First-principles data

Within r2SCAN, glassy hafnium lanthanum oxynitride (Hf0.84La0.16O1.42N0.333) (remark: a learned potential made the glass) is found to have a low-frequency dielectric constant of 21.1.
glassy S0.57Ge0.25Sb0.18 was studied in r2SCAN (remark: a learned potential made the glass), where its low-frequency dielectric constant equals 16.0.
Within r2SCAN with HSE06's shift, glassy Hf0.74Sc0.26O1.87 (remark: a learned potential made the glass) is found to have a calculated optical gap E_opt from Tauc extrapolation of 5.48 eV and an index of refraction at 633 nm of 2.087.
Within r2SCAN, glassy Al0.53Y0.47Ox (remark: a learned potential made the glass) is found to have a low-frequency dielectric constant of 13.0.